First-principles data

Calculations on the reaction HfCl4 → HfCl3* + Cl* at a full inhibitor layer of hexafluoroacetylacetone (enol) (bound by Hhfac → C5HO2F6* + ½ H2; 2.7 per nm²) on bare Cu(111) slab (at a gas pressure of 10 Pa, in a 1.48 nm² simulation cell) with transition-state theory on rev-vdW-DF2//r2SCAN+rVV10 (remark: not checked against measurements; from a constrained structure, not a true saddle; the inhibitors move aside, over an unknown barrier; the product can fall back, so it assumes a further step that takes 1 s; the top may be a constrained point on the way into the layer; with estimated vibrations) yield a log10 of the net rate per site in s⁻¹, ignoring competing reactions (150 °C) of -8.5, a log10 of the net rate per site in s⁻¹, ignoring competing reactions (250 °C) of -6.6 and a log10 of the net rate per site in s⁻¹, ignoring competing reactions (350 °C) of -5.3.
Calculations on the reaction N-H* + Hf(NEtMe)4 → N-Hf(NEtMe)3* + HNEtMe (Hf(NEtMe)4 = tetrakis(ethylmethylamido)hafnium) at a full inhibitor layer of acetylacetone (enol) (bound by Hacac + NH2* → C5H7O2* + NH3; 3.4 per nm²) on amorphous Si3N4 with 4.3 NH2 and 4.3 NH per nm² (1.16 nm² cell, gas at 10 Pa) with transition-state theory on optB88-vdW//r2SCAN+rVV10 (remark: not checked against measurements; from a constrained structure, not a true saddle; its edge-sharing tetrahedra may be unusually reactive; one patch of a glass that a learned potential made; the final products' energy is unknown; the slab has a lower form; with estimated vibrations) yield a log10 of the net rate per site in s⁻¹, ignoring competing reactions (150 °C) of -84.9, a log10 of the net rate per site in s⁻¹, ignoring competing reactions (250 °C) of -69.7 and a log10 of the net rate per site in s⁻¹, ignoring competing reactions (350 °C) of -59.3.
Calculations on the reaction Hf(NMe2)4 → C8H23HfN4* + H* (by C-H scission; Hf(NMe2)4 = tetrakis(dimethylamido)hafnium) on bare Mo(110) slab (at a gas pressure of 10 Pa, in a 1.12 nm² simulation cell) with transition-state theory on optB88-vdW//r2SCAN+rVV10 (remark: r2SCAN+rVV10 missed its lab check on sticking probabilities) yield a log10 of the net rate per site in s⁻¹, ignoring competing reactions (150 °C) of 4.1, a log10 of the net rate per site in s⁻¹, ignoring competing reactions (250 °C) of 4.1, a log10 of the net rate per site in s⁻¹, ignoring competing reactions (350 °C) of 4.0 and a log10 of the net rate per site in s⁻¹, ignoring competing reactions (450 °C) of 4.0.
Calculations on the reaction MoO2Cl2 → MoO2Cl* + Cl* at a full inhibitor layer of acetic acid (bound by AcOH → C2H3O2* + ½ H2; 6.8 per nm²), less one molecule per cell, on bare Co(0001) (1.47 nm² cell, gas at 10 Pa) with transition-state theory on r2SCAN+rVV10 (remark: not checked against measurements; the inhibitors move aside, over an unknown barrier; the product can fall back, so it assumes a further step that takes 1 s; with estimated vibrations) yield a log10 of the net rate per site in s⁻¹, ignoring competing reactions (250 °C) of 2.4, a log10 of the net rate per site in s⁻¹, ignoring competing reactions (400 °C) of 0.5 and a log10 of the net rate per site in s⁻¹, ignoring competing reactions (550 °C) of -2.0.
Calculations on the reaction O-H* + MoCl5 → O-MoCl4* + HCl at a full inhibitor layer of bis(dimethylamino)dimethylsilane (bound by SiMe2(NMe2)2 + H* → SiC4H12N* + C2H7N; 0.7 per nm²) on methylated amorphous SiO2 (a model of SiOCH), with 2.8 Si-CH3 and 1.4 OH per nm² (1.45 nm² cell, gas at 10 Pa) with transition-state theory on r2SCAN+rVV10 (remark: not checked against measurements; its electronic state is in doubt; one patch of a glass that a learned potential made; the adsorbed precursor is ionized, so this holds only at about one per cell; the slab may have a lower form; with estimated vibrations) yield a log10 of the net rate per site in s⁻¹, ignoring competing reactions (250 °C) of -15.3, a log10 of the net rate per site in s⁻¹, ignoring competing reactions (400 °C) of -12.1 and a log10 of the net rate per site in s⁻¹, ignoring competing reactions (550 °C) of -10.0.
Calculations on the reaction [C5H6O2]H* + Hf(MeCp)2Me(OMe) → [C5H6O2]Hf(MeCp)2(OMe)* + CH4 (Hf(MeCp)2Me(OMe) = methoxo(methyl)bis(methylcyclopentadienyl)hafnium) at a full inhibitor layer of acetylacetone (enol) (bound by Hacac → C5H7O2* + ½ H2; 2.5 per nm²), less one molecule per cell, on bare Ru(0001) (1.57 nm² cell, gas at 10 Pa) with transition-state theory on optB88-vdW//r2SCAN+rVV10 (remark: not checked against measurements; with estimated vibrations) yield a log10 of the net rate per site in s⁻¹, ignoring competing reactions (150 °C) of -6.1, a log10 of the net rate per site in s⁻¹, ignoring competing reactions (250 °C) of -5.7 and a log10 of the net rate per site in s⁻¹, ignoring competing reactions (350 °C) of -5.5.
Calculations on the reaction MoOCl4 → MoOCl3* + Cl* at a full inhibitor layer of aniline (bound by aniline → C6H6N* + ½ H2; 4.5 per nm²), less one molecule per cell, on clean TiN(100) surface (at a gas pressure of 10 Pa, in a 1.78 nm² simulation cell) with transition-state theory on optB88-vdW//r2SCAN+rVV10 (remark: not checked against measurements; the product can fall back, so it assumes a further step that takes 1 s; with estimated vibrations) yield a log10 of the net rate per site in s⁻¹, ignoring competing reactions (250 °C) of -4.9, a log10 of the net rate per site in s⁻¹, ignoring competing reactions (400 °C) of -3.7 and a log10 of the net rate per site in s⁻¹, ignoring competing reactions (550 °C) of -2.9.
With transition-state theory on r2SCAN+rVV10, we obtain for the reaction HfCl4 → HfCl3* + Cl* at a full inhibitor layer of (dimethylamino)trimethylsilane (bound by SiMe3(NMe2) → SiC3H9* + C2H6N*; 1.3 per nm²) on clean (001) surface of C54-type TiSi2 (at a gas pressure of 10 Pa, in a 1.57 nm² simulation cell) (remark: not checked against measurements; from a constrained structure, not a true saddle; the inhibitors move aside, over an unknown barrier; the slab has a lower form; the top may be a constrained point on the way into the layer; with estimated vibrations) a log10 of the net rate per site in s⁻¹, ignoring competing reactions (150 °C) of 3.4, a log10 of the net rate per site in s⁻¹, ignoring competing reactions (250 °C) of 2.7 and a log10 of the net rate per site in s⁻¹, ignoring competing reactions (350 °C) of 2.2.
Calculations on the reaction [C6H5N]H* + MoO2Cl2 → [C6H5N]MoO2Cl* + HCl at a full inhibitor layer of aniline (bound by aniline + OH* → C6H6N* + H2O; 2.3 per nm²), less one molecule per cell, on hydroxylated monoclinic ZrO2(-111), with 4.5 bridging OH per nm² (1.33 nm² cell, gas at 10 Pa) with transition-state theory on r2SCAN+rVV10 (remark: not checked against measurements; an upper limit; with estimated vibrations) yield a log10 of the net rate per site in s⁻¹, ignoring competing reactions (250 °C) of 4.2, a log10 of the net rate per site in s⁻¹, ignoring competing reactions (400 °C) of 4.2 and a log10 of the net rate per site in s⁻¹, ignoring competing reactions (550 °C) of 4.1.
With transition-state theory on optB88-vdW//r2SCAN+rVV10, we obtain for the reaction [C2H3O2]* + MoCl5 → Cl* + [C2H3O2]MoCl4* at a full inhibitor layer of acetic acid (bound by AcOH + OH* → C2H3O2* + H2O; 5.6 per nm²) on Cu2O(100) with 5.6 bridging OH per nm² (a model of copper's native oxide) (1.43 nm² cell, gas at 10 Pa) (remark: not checked against measurements; from a constrained structure, not a true saddle; its electronic state is in doubt; the product can fall back, so it assumes a further step that takes 1 s; the top may be a constrained point on the way into the layer; with estimated vibrations) a log10 of the net rate per site in s⁻¹, ignoring competing reactions (250 °C) of -6.1, a log10 of the net rate per site in s⁻¹, ignoring competing reactions (400 °C) of -7.7 and a log10 of the net rate per site in s⁻¹, ignoring competing reactions (550 °C) of -8.6.
Calculations on the reaction O-[C4H12NSi]* + HfCl4 → O-HfCl3* + [C4H12NSi]Cl at a full inhibitor layer of bis(dimethylamino)dimethylsilane (bound by SiMe2(NMe2)2 + H* → SiC4H12N* + C2H7N; 1.7 per nm²) on non-crystalline HfO2 with 6.7 surface OH groups per square nanometer (at a gas pressure of 10 Pa, in a 1.19 nm² simulation cell) with transition-state theory on HSE06-D3(BJ)//r2SCAN+rVV10 (remark: not checked against measurements; an unconfirmed saddle; one patch of a glass that a learned potential made; with estimated vibrations) yield a log10 of the net rate per site in s⁻¹, ignoring competing reactions (150 °C) of -26.2, a log10 of the net rate per site in s⁻¹, ignoring competing reactions (250 °C) of -18.7 and a log10 of the net rate per site in s⁻¹, ignoring competing reactions (350 °C) of -13.6.
Calculations on the reaction O-H* + Ru(EtCp)2 → O-Ru(EtCp)* + EtCpH (Ru(EtCp)2 = bis(ethylcyclopentadienyl)ruthenium) at a full inhibitor layer of acetic acid (bound by AcOH + OH* → C2H3O2* + H2O; 5.7 per nm²), less one molecule per cell, on wz-CoO(0001) with 5.7 bridging OH nm⁻², as a model of the native oxide on cobalt (at a gas pressure of 10 Pa, in a 1.40 nm² simulation cell) with transition-state theory on optB88-vdW//r2SCAN+rVV10 (remark: not checked against measurements; from a constrained structure, not a true saddle; this method nearly closes the oxide's gap; with estimated vibrations) yield a log10 of the net rate per site in s⁻¹, ignoring competing reactions (150 °C) of -28.6, a log10 of the net rate per site in s⁻¹, ignoring competing reactions (250 °C) of -23.3 and a log10 of the net rate per site in s⁻¹, ignoring competing reactions (350 °C) of -19.7.
Calculations on the reaction O-H* + MoF6 → O-MoF5* + HF on amorphous WO3, OH coverage 4.1 nm⁻² (native WOx model) (at a gas pressure of 10 Pa, in a 1.46 nm² simulation cell) with transition-state theory on optB88-vdW//r2SCAN+rVV10 (remark: r2SCAN+rVV10 missed its lab check on sticking probabilities; an upper limit; one patch of a glass that a learned potential made; with estimated vibrations) yield a log10 of the net rate per site in s⁻¹, ignoring competing reactions (150 °C) of -5.1, a log10 of the net rate per site in s⁻¹, ignoring competing reactions (250 °C) of -4.2, a log10 of the net rate per site in s⁻¹, ignoring competing reactions (350 °C) of -3.6 and a log10 of the net rate per site in s⁻¹, ignoring competing reactions (450 °C) of -3.2.
Calculations on the reaction Hf(NMe2)4 → C8H23HfN4* + H* (by C-H scission; Hf(NMe2)4 = tetrakis(dimethylamido)hafnium) at a full inhibitor layer of 1,2,4-triazole (bound by triazole → C2H3N3*; 2.7 per nm²) on bare W(110) slab (at a gas pressure of 10 Pa, in a 1.48 nm² simulation cell) with transition-state theory on rev-vdW-DF2//r2SCAN+rVV10 (remark: not checked against measurements; assumes that the H is carried off; with estimated vibrations) yield a log10 of the net rate per site in s⁻¹, ignoring competing reactions (150 °C) of 4.1, a log10 of the net rate per site in s⁻¹, ignoring competing reactions (250 °C) of 2.7 and a log10 of the net rate per site in s⁻¹, ignoring competing reactions (350 °C) of 1.2.
Calculations on the reaction O-H* + Ru(acac)2(CO)2 → O-Ru(acac)(CO)2* + Hacac (Ru(acac)2(CO)2 = bis(acetylacetonato)dicarbonylruthenium) on non-crystalline Ta2O5 with 4.7 surface OH groups per square nanometer (at a gas pressure of 10 Pa, in a 1.27 nm² simulation cell) with transition-state theory on optB88-vdW//r2SCAN+rVV10 (remark: r2SCAN+rVV10 missed its lab check on sticking probabilities; crowded by its periodic images; one patch of a glass that a learned potential made; the saddle may be that of another motion; the slab has a lower form) yield a log10 of the net rate per site in s⁻¹, ignoring competing reactions (150 °C) of -3.2, a log10 of the net rate per site in s⁻¹, ignoring competing reactions (250 °C) of -0.2, a log10 of the net rate per site in s⁻¹, ignoring competing reactions (350 °C) of -0.4 and a log10 of the net rate per site in s⁻¹, ignoring competing reactions (450 °C) of -0.8.
With transition-state theory on HSE06-D3(BJ)//r2SCAN+rVV10, we obtain for the reaction RuCp2 → Ru(C5H5)* + C5H5* (RuCp2 = bis(cyclopentadienyl)ruthenium) on non-crystalline Al2O3 with 7.2 surface OH groups per square nanometer (at a gas pressure of 10 Pa, in a 1.11 nm² simulation cell) (remark: r2SCAN+rVV10 missed its lab check on sticking probabilities; a higher saddle may lie on the way; one patch of a glass that a learned potential made; the product can fall back, so it assumes a further step that takes 1 s; the saddle covers only part of the step; the saddle may be that of another motion; the slab has a lower form; with estimated vibrations) a log10 of the net rate per site in s⁻¹, ignoring competing reactions (150 °C) of -37.1, a log10 of the net rate per site in s⁻¹, ignoring competing reactions (250 °C) of -32.6, a log10 of the net rate per site in s⁻¹, ignoring competing reactions (350 °C) of -29.6 and a log10 of the net rate per site in s⁻¹, ignoring competing reactions (450 °C) of -27.4.
Calculations on the reaction O-[C5H13O2Si]* + HfCl4 → O-HfCl3* + [C5H13O2Si]Cl* at a full inhibitor layer of trimethoxy(propyl)silane (bound by Si(nPr)(OMe)3 + H* → SiC5H13O2* + CH4O; 2.0 per nm²) on amorphous TiO2 with 4.1 OH per nm² (1.46 nm² cell, gas at 10 Pa) with transition-state theory on optB88-vdW//r2SCAN+rVV10 (remark: not checked against measurements; from a constrained structure, not a true saddle; one patch of a glass that a learned potential made; the product can fall back, so it assumes a further step that takes 1 s; the top may be a constrained point on the way into the layer; with estimated vibrations) yield a log10 of the net rate per site in s⁻¹, ignoring competing reactions (150 °C) of -8.7, a log10 of the net rate per site in s⁻¹, ignoring competing reactions (250 °C) of -8.2 and a log10 of the net rate per site in s⁻¹, ignoring competing reactions (350 °C) of -9.2.